First-principles data

Within r2SCAN, AlIn₄PN₄ (Imm2) is found to have a volume of 16.2 Å³ per atom.

Within PBEsol, Au₂HPS₄ (P1) (remark: doubtful) is found to have a lattice constant a of 5.878 Å.

ordered PbSe₀.₈Te₀.₂ (R3̄m) (under 2 GPa pressure) was studied in HISS, where its volume equals 29.0 Å³ per atom.

Within r2SCAN, WPt5 (P-62m) is found to have a density of states within about 0.2 eV of the Fermi level of 1.035 states/eV per atom.

YAuTe₂ (R3m) (using the AgYTe₂ cell parameters) was studied in r2SCAN+D3(BJ) (remark: without LO-TO splitting), where its highest zone-center phonon equals 219 cm⁻¹.

HfY₂LaO (P4/mmm) was studied in LDA, where its formation energy equals -1.23 eV per atom.

Within PBEsol, Al₄N₂PSb (Cm) is found to have a lowest optical phonon at the zone centre (negative if imaginary) of 75.71 cm⁻¹.

SnZnSbP (Cc) was studied in r2SCAN, where its mean distance from P to its 4 nearest neighbours equals 2.467 Å and its mean distance from Sb to its 4 nearest neighbours equals 2.729 Å.

Within OFR2, PtTe (R-3m) (+1.6% biaxial strain in the (0001) plane, other dimensions held) is found to have a density of states within about 0.2 eV of the Fermi level of 0.476 states/eV per atom and a mean Fermi velocity of 7.594 10⁵ m/s.

ordered Cd₀.₂₅Zn₀.₇₅Te₀.₅Se₀.₅ (Pmm2) was studied in LDA, where its highest zone-centre vibration of the computed cell equals 217.4 cm⁻¹, its hole mass (harmonic mean over directions) equals 0.173 m_e and its energy of mixing from CdZn3Se4 and CdZn3Te4 in the Pmm2 structure equals 18.85 meV/atom.

In5NP3As (Imm2) was studied in GFN1-xTB (tight binding), where its shear modulus (Hill average) equals 20.55 GPa, its Young's modulus (Hill average) equals 55.73 GPa, its Poisson's ratio (Hill average) equals 0.356, its Vickers hardness (empirical estimate) equals 3.103 GPa, its longitudinal speed of sound in a polycrystal equals 4.254 km/s and its transverse speed of sound in a polycrystal equals 2.012 km/s.

HgNiRhCd (F4̄3m) was studied in HSE06, where its formation energy equals -0.04 eV per atom.

Within PBEsol, NiCo₂Si₃P₆ (C2) is found to have a volume of 16.3 Å³ per atom.

Within r2SCAN+SOC, AuAg₅ (Pmmm) (remark: doubtful: it includes the strain energy of another functional's geometry) is found to have a formation energy of -0.03 eV per atom.

Within PBEsol, C11b PdTi₂ (+1.5% (110) biaxial strain, out-of-plane dimension fixed) is found to have a density of states within about 0.2 eV of the Fermi level of 0.647 states/eV per atom, a mean Fermi velocity of 4.022 10⁵ m/s, an energy relative to the unstrained cell of 7.401 meV/atom and a mean in-plane stress, positive in tension of 4.859 GPa.

Within HSE06, AlBP₂ (P4̄m2) is found to have a calculated smallest direct gap of 1.555 eV.